{"compound": "Br6MoRbV", "space_group": "P3m1, no. 156", "method": "r2SCAN+U+rVV10", "formation energy per atom [eV atom⁻¹]": -1.2}
{"compound": "H2O4PTl", "space_group": "P2_1, no. 4", "method": "r2SCAN+rVV10", "formation energy per atom [eV atom⁻¹]": -1.7}
{"compound": "CuKSe4Ti2", "space_group": "R-3m, no. 166", "method": "r2SCAN", "formation energy per atom [eV atom⁻¹]": -1.1}
{"compound": "Co3Cu2MgO8", "space_group": "R-3m, no. 166", "method": "r2SCAN", "formation energy per atom [eV atom⁻¹]": -1.4}